RPBE on rescaled PBEsol geometries run on RuAl in Pm-3m, (501) surface, unreconstructed, vicinal to Al-ended (100), second lowest-energy edge termination in PBEsol at midway chemical potentials, whose least coordinated atom is Al with 8 neighbours, with 0.5 fewer Al atoms per period than the crystal and its terraces would have (remark: not checked against measurements) finished: vacuum work function = 3.61 eV
HSE06//r²SCAN+rVV10 run on rearranged hydroxylated hexagonal La₂O₃(0001) surface with OH groups, after substitution of Cl for 5.0 OH per nm², reaction OH(surface) + HCl(g) → Cl(surface) + H2O(g), 1.20 nm² surface cell (remark: not checked against measurements; a rebuilt layer, which a real surface needn't reach) finished: average reaction energy from zero to this coverage = -0.93 eV, average reaction energy from 2.5 per nm² to this coverage = -0.78 eV
transition-state theory on r²SCAN+rVV10 run on α-quartz SiO2(0001) with 9.7 geminal silanols per nm², etch step (*O)2Si(OH)2 + HF(g) → (*O)SiF(OH)2 + *OH (HF breaking the Si-O back bond, with a neighbouring group of the surface as the proton's relay), 1.44 nm² cell (remark: this method missed its lab check on barriers; a higher saddle may lie on the way) finished: log10 of the reaction rate per free site (s⁻¹) from the gas at 1 Torr and 25 °C = -17.5, log10 of the reaction rate per free site (s⁻¹) from the gas at 1 Torr and 250 °C = -9.2, log10 of the reaction rate per free site (s⁻¹) from the gas at 1 Torr and 600 °C = -4.7, log10 of the unimolecular rate constant in s⁻¹ at 25 °C, adsorbed state to transition state = -16.5, log10 of the unimolecular rate constant in s⁻¹ at 250 °C, adsorbed state to transition state = -4.3, log10 of the unimolecular rate constant in s⁻¹ at 600 °C, adsorbed state to transition state = 2.2
PBEsol ΔSCF on r²SCAN+rVV10 geometries run on amorphous InGaZnO₄ with 6.9 OH groups/nm², C atom (in C3H9Si; bonded to 3 H and Si; one of 3 alike) of the adsorbed product of the step O-H* + SiMe3(NMe2) → O-SiMe3* + HNMe2, coverage = 0.86/nm2 (remark: not checked against measurements; one small patch, and a learned potential made the glass; the surface is metastable, as it has a lower form; the product may have lower forms) finished: ΔBE(C 1s) vs. C bonded to 3 H and 1 Si in Me3SiNMe2(g) = -0.98 eV
B2GP-PLYP-D3(BJ)//ωB97X-D3(BJ) run on the gas-phase dissociative ionization e⁻ + SiMe2I → SiMeI⁺ + CH3 + 2 e⁻ (remark: not checked against measurements) finished: thermochemical threshold at 0 K = 10.57 eV
a collision-limit estimate on r²SCAN-D4//PBE0-D3(BJ) run on gas-phase reaction InMe2(OCH2CF3) → InMe2 + OCH2CF3 (remark: not checked against measurements) finished: upper-limit estimate of log10(k_∞ / s⁻¹) at T = 200 °C = -17.9, upper-limit estimate of log10(k_∞ / s⁻¹) at T = 300 °C = -11.2, upper-limit estimate of log10(k_∞ / s⁻¹) at T = 400 °C = -6.6
rev-vdW-DF2 run on splitting of Co(C₂H₄)Cl* into co-products CoCl* and C₂H₄* on the (0001) face of cobalt finished: Co–C distance in the transition state, breaking bond = 2.64 Å, magnitude of the imaginary vibrational wavenumber at the saddle point, slab kept rigid = 41 cm-1, q_Bader(ads) at the TS = -0.47 e, ZPE correction to the forward barrier = 0.01 eV
ωB97X-D3(BJ) run on the gas-phase ligand exchange MoOCl4 + Al(C2H5)3 → MoO(C2H5)Cl3 + Al(C2H5)2Cl finished: entropy of activation at 298 K with respect to the free reactants (singlet channel, 1 bar standard state) = -201.1 J/(mol K), vibrational zero-point component of Δ‡H on the singlet PES referenced to the separated reactants = 8.3 kJ/mol
ωB97M-V//r²SCAN+rVV10 with a CCSD(T) cluster correction run on dimerized Si(100)-(2×1), θ(H) = 1 ML, one H on every dimer atom, reaction Si-H* + AlCl3 → Si-AlCl2* + HCl (ligand exchange on a hydrogen-ended surface), 1.18 nm² surface cell (remark: not checked against measurements) finished: E_ads of the unreacted molecule (negative = bound) = -0.74 eV, E_rxn (separated products vs. separated reactants) = 0.93 eV, reaction energy ΔE, separated reactants → adsorbed products (before desorption) = 0.47 eV, energy needed to release the adsorbed product into the gas phase = 0.46 eV
HSE06 ΔSCF on r²SCAN geometries run on 4H-SiC, substitutional B on the C site paired with O at an interstitial site, 4H polytype, charge +1, on the C site with 4 Si at 1.89 Å, atom: O with 1 B at 1.38 Å and 2 Si at 1.75 to 1.76 Å, part of the defect (remark: such values missed their lab check) finished: ΔE_B(O 1s) relative to O_C (q = +2) = -0.65 eV
PBEsol run on monoclinic HfO2 in P21/c, B migration by the interstitial mechanism, path: the lowest for long-range travel along one line, charge +3 (remark: a rival form or path lies close; not checked against measurements) finished: volume of migration, defined as +∂E_m/∂p = -5.6 Å³, biaxial strain sensitivity of the activation energy for migration, (001) plane, tension positive = -83 meV/%, slope of the hopping barrier versus tensile strain for uniaxial loading along [100] = 34 meV/%
rev-vdW-DF2 run on the reaction CH3NH2* → CH3* + NH2* on Ru(0001) (remark: this method missed its lab check) finished: activation energy from the adsorbed reactant = 1.99 eV, apparent activation barrier, referenced to the gas-phase reactant = 0.61 eV